| Formula | Symmetry | Functional | Density [g/cc] | Electronic density of states at the Fermi level N(E_F) [per eV per atom] |
|---|---|---|---|---|
| V7O8 | I-42m | r2SCAN+U | 5.23 | 0.399 |